Simulation summary

Task: estimate the r2SCAN meta-GGA result for CdGePSb (Pc) (P1 order with 50% unlike pairs).
Answer: configurational energy (I212121 ordering taken as zero) 16.11 meV/atom

Q: What does MACE-MPA-0+D3(BJ) (machine-learned potential) give for monoclinic As6 S2 Te7 (#12) (remark: without LO-TO splitting)?
A: The highest phonon wavenumber at q = 0 (without LO–TO splitting) is 242 cm-1.

Q: What does DFT (PBEsol) give for trigonal Mn6 S1 Se4 Te1 (#156)?
A: The atomic volume is 24.9 Å^3/atom.

Q: What does TASK give for monoclinic O (#12) (at a pressure of 1.5 GPa)?
A: The calculated energy gap is 1.34 eV.

Q: What does SevenNet-0 (machine-learned potential) give for B2 CaHg?
A: The atomic volume is 27.6 Å^3/atom.

Q: What does HSE06 hybrid DFT give for orthorhombic Hg2 Mg3 S4 Te1 (#44)?
A: The calculated energy gap is 1.17 eV.

Task: estimate the MACE-MPA-0 (machine-learned potential) result for monoclinic Ga1 O8 P2 Sr1 (#12).
Answer: atomic volume 13.3 Å^3/atom

Task: estimate the HSE06 hybrid DFT result for tetragonal Sr2ZrPd3Sb4 (strontium zirconium palladium antimonide) (#115).
Answer: N(E) within ~0.2 eV of EF 0.337 states/eV per atom

Task: estimate the PET-OMat-S (machine-learned potential) result for hexagonal intermetallic MoFe3 (#194).
Answer: E_form 0.05 eV atom⁻¹

Task: estimate the DFT (PBEsol) result for hexagonal KCoO2 (potassium cobalt oxide) (#194) (remark: doubtful).
Answer: mean clamped-ion dielectric constant 8.171 and direction-averaged n(0) 2.858

Task: estimate the DFT (PBEsol) result for trigonal Ti2NiF9 (titanium nickel fluoride) (#164).
Answer: atomic volume 14.5 Å^3/atom

Q: What does r2SCAN meta-GGA give for TlGaF6 (R-3)?
A: The calculated energy gap is 3.55 eV.

Task: estimate the rev-vdW-DF2 result for rhombohedral Hf1 I2 O1 (#160) (at a pressure of 1 GPa).
Answer: median energy of optical transitions 4.526 eV

Task: estimate the r2SCAN meta-GGA result for orthorhombic PbSe2 (lead selenide) (#60).
Answer: density 6.442 g/cm³, average nearest-neighbor distance ⟨dNN⟩ 2.615 angstrom, unit-cell parameter a 5.397 angstrom, cell length b 8.446 angstrom, unit-cell parameter c 8.260 angstrom and ⟨dNN⟩ (Se site, 3-fold coordination) 2.855 angstrom

Task: estimate the DSH result for monoclinic C7H6Cl4N2O2 (#9) (at a pressure of 4 GPa).
Answer: calculated energy gap 5.23 eV

Task: estimate the DFT (PBEsol) result for VMnCo4Ga2 (R3m) (R3m order with 25% unlike pairs).
Answer: E_form -0.24 eV atom⁻¹

Q: What does HSE06 hybrid DFT give for tetragonal K2LiScBr6 (potassium lithium scandium bromide) (#87) (under biaxial strain of +0.75% in the (001) plane)?
A: The strain component in the direction normal to (001) is -0.793 %.

Q: What does WC give for tetragonal Al2 Cu2 Ni1 Pt1 Ta2 (#115)?
A: The N(E) within ~0.2 eV of EF is 0.454 states/eV per atom.

Task: estimate the DFT-LDA result for monoclinic ZrTi2SnS8 (zirconium titanium tin sulfide) (#12).
Answer: E_form -1.26 eV atom⁻¹

Task: estimate the DFT (PBEsol) result for tetragonal YFe2Ge2 (yttrium iron germanide) (#139) (biaxially strained by +2.25% in the (001) plane, cell otherwise fixed) (remark: doubtful).
Answer: net magnetic moment μ 0.14 μB/atom

Task: estimate the r2SCAN meta-GGA result for orthorhombic intermetallic TaCo (#62).
Answer: incompressibility 244 GPa

Q: What does r2SCAN meta-GGA give for rhombohedral Ca2 O6 S1 Zn1 (#148)?
A: The atomic volume is 10.1 Å^3/atom.

Task: estimate the mBEEF result for tetragonal intermetallic AlTaNi2 (#123).
Answer: N(E) within ~0.2 eV of EF 0.617 states/eV per atom and average band velocity magnitude at EF 5.176 10⁵ m/s

Q: What does DFT (PBEsol) give for orthorhombic Ba1 Cu2 Ge1 S4 (#23)?
A: The hole effective mass (harmonic mean over directions) is 0.494 mₑ.

Task: estimate the DFT (PBEsol) result for orthorhombic Ag1 C2 N3 (#62) (under biaxial strain of -1.5% in the (001) plane).
Answer: E(ε) − E(0) 0.547 meV/atom and avg. in-plane stress (+ = tension) -0.299 GPa

Q: What does r2SCAN meta-GGA give for monoclinic intermetallic Cu5Au5Sn2 (#3) (at a pressure of 10 GPa)?
A: The longest Sn–neighbour distance in the first coordination sphere is 2.903 angstrom and the change in cell volume is -6.184 %.

Q: What does MACE-MPA-0 (machine-learned potential) give for hexagonal CuMnS2 (copper manganese sulfide) (#194)?
A: The E_form is -0.41 eV atom⁻¹.

Q: What does PET-OMAD-S+D3(BJ) (machine-learned potential) give for monoclinic Cu2 Se2 Si1 Te2 Zn1 (#5)?
A: The G_Hill is 26.27 GPa, the VRH Young's modulus is 70.05 GPa, the Poisson's ratio νH in the Hill approximation is 0.333, the aggregate compressional wave velocity VP is 4.237 km s⁻¹, the polycrystalline transverse sound velocity is 2.119 km s⁻¹ and the Debye temperature derived from elastic moduli is 250.7 K.

Task: estimate the HSE06 hybrid DFT result for Ag3CuS2 (I41/a) (+0.8% biaxial strain in the (001) plane) (remark: doubtful).
Answer: imaginary refractive index (589 nm) 0.086

Task: estimate the r2SCAN meta-GGA result for orthorhombic intermetallic Zr3Co2Cu (#65).
Answer: N(E) within ~0.2 eV of EF 0.902 states/eV per atom

Task: estimate the PET-OMat-S (machine-learned potential) result for tetragonal Ni2CdZn2Se5 (nickel cadmium zinc selenide) (#119) (remark: without LO-TO splitting).
Answer: highest phonon wavenumber at q = 0 (without LO–TO splitting) 244 cm-1

Q: What does DFT (PBEsol) give for tetragonal LaFe2C2 (lanthanum iron carbide) (#139)?
A: The unit-cell parameter a is 3.420 angstrom, the unit-cell parameter c is 10.27 angstrom, the density is 7.594 g/cm³ and the average nearest-neighbor distance ⟨dNN⟩ is 2.123 angstrom.